* FeSn, (10-11) film, about 8 Å thick, with Ge for the outermost Sn: HSE06 magnetic moment 1.34 Bohr magnetons per atom